DFT results

* reaction Sc(acac)3(g) + 3 [AlI3]2(g) + 6 H2(g) → Al3Sc(s) + 3 Al(acac)I2(g) + 12 HI(g), acac: acetylacetonate: ωB97M-V with measured sublimation enthalpies and rev-vdW-DF2's formation energy of the solid (remark: this method missed its lab check) reaction enthalpy at 298 K 11.72 eV
* reaction MoO2I2(g) + H2(g) → Mo(s) + O2(g) + 2 HI(g): ωB97M(2) with measured sublimation enthalpies (remark: the same calculation in ωB97M-V missed its lab check) reaction enthalpy at 298 K 4.91 eV
* reaction Ti(N(CH3)2)2Cl2(g) + 11/3 Al(C2H5)3(g) → Al3Ti(s) + 2/3 AlCl3(g) + 2 CH3NCH2(g) + 11 C2H4(g) + 13/2 H2(g): ωB97M(2) with measured sublimation enthalpies and rev-vdW-DF2's formation energy of the solid (remark: the same calculation in ωB97M-V missed its lab check) reaction enthalpy at 298 K 11.02 eV
* reaction Rh(acac)(cod)(g) + 11/4 chd(g) → Rh(s) + 55/12 C6H6(g) + 2 CO(g) + 27/4 H2(g), acac: acetylacetonate, chd: 1,3-cyclohexadiene, cod: 1,5-cyclooctadiene: CCSD(T) with measured sublimation enthalpies reaction enthalpy at 298 K 1.56 eV
* the reaction 2 Ni(Me-amd)2(g) + SiH4(g) → Ni2Si(s) + 4 CH3CHNCH3(g) + 4 HCN(g) + 4 H2(g), Me-amd: N,N'-dimethylacetamidinate: ωB97M-V with measured sublimation enthalpies and rev-vdW-DF2's formation energy of the solid (remark: this method missed its lab check) reaction enthalpy at 298 K 2.00 eV
* reaction Cu(acac)2(g) + 28/9 Al(CH3)3(g) → CuAl2(s) + 10/9 Al(acac)(CH3)2(g) + 8/9 CH2CCHCCH(g) + 16/9 CO(g) + 4/3 H2(g) + 16/3 CH4(g), acac: acetylacetonate: ωB97M-V with measured sublimation enthalpies and rev-vdW-DF2's formation energy of the solid (remark: this method missed its lab check) reaction enthalpy at 298 K -0.45 eV
* reaction 5 MoO2Br2(g) + 8 SiCl4(g) + 21 H2(g) → Mo5Si3(s) + 5 SiBr2Cl2(g) + 22 HCl(g) + 10 H2O(g): ωB97M(2) with measured sublimation enthalpies and rev-vdW-DF2's formation energy of the solid (remark: the same calculation in ωB97M-V missed its lab check) reaction enthalpy at 298 K 6.15 eV
* net reaction Pt(PF3)4 → Pt + 4 PF3 (solid Pt, gas-phase Pt(PF3)4 and PF3): CCSD(T) with measured sublimation enthalpies reaction enthalpy at 298 K 1.70 eV
* the reaction Ru(Me-amd)2(CO)2(g) + 6 Al(CH3)3(g) → RuAl6(s) + 2 CH3CHNCH3(g) + CH2NH(g) + HCN(g) + 2 CO(g) + 18 CH3(g), Me-amd: N,N'-dimethylacetamidinate: ωB97M-V with measured sublimation enthalpies and rev-vdW-DF2's formation energy of the solid (remark: this method missed its lab check) reaction enthalpy at 298 K 32.78 eV
* reaction Ir(acac)3(g) + 69/4 O2(g) → Ir(s) + 15 CO2(g) + 21/2 H2O(g), acac: acetylacetonate: ωB97M(2) with measured sublimation enthalpies (remark: the same calculation in ωB97M-V missed its lab check) reaction enthalpy at 298 K -74.42 eV
* reaction TaCp(CO)4(g) + 2 SiH4(g) → TaSi2(s) + 5/2 C2H2(g) + 4 CO(g) + 4 H2(g): ωB97M(2) with measured sublimation enthalpies and rev-vdW-DF2's formation energy of the solid (remark: the same calculation in ωB97M-V missed its lab check) reaction enthalpy at 298 K 5.89 eV
* reaction Ru(PhEt)(chd)(g) → Ru(s) + cyclo[C(CHCH2)CHCHCHCHCH](g) + C6H6(g) + 2 H2(g), PhEt: ethylbenzene, chd: 1,3-cyclohexadiene: CCSD(T) with measured sublimation enthalpies reaction enthalpy at 298 K 0.52 eV
* reaction 3 Ir(CH2CHCH2)3(g) + 5/2 Si2H6(g) → Ir3Si5(s) + 9 CH3CHCH2(g) + 3 H2(g): ωB97M-V with measured sublimation enthalpies and rev-vdW-DF2's formation energy of the solid (remark: this method missed its lab check) reaction enthalpy at 298 K -12.29 eV
* reaction Pt(CH3)2(CO)2(g) + SiH4(g) → PtSi(s) + 2 CO(g) + 2 H2(g) + 2 CH3(g): CCSD(T) with measured sublimation enthalpies and rev-vdW-DF2's formation energy of the solid reaction enthalpy at 298 K 1.51 eV
* the reaction NbCl5(g) + 11/2 SiHCl3(g) + H2(g) → NbSi2(s) + 7/2 SiCl4(g) + 15/2 HCl(g): CCSD(T) with measured sublimation enthalpies and rev-vdW-DF2's formation energy of the solid reaction enthalpy at 298 K 2.41 eV
* the reaction MoOCl4(g) + 7/2 SiH2I2(g) → MoSi2(s) + 5/6 SiCl4(g) + 2/3 SiClI3(g) + H2O(g) + 5 HI(g): ωB97M(2) with measured sublimation enthalpies and rev-vdW-DF2's formation energy of the solid (remark: the same calculation in ωB97M-V missed its lab check) reaction enthalpy at 298 K -2.04 eV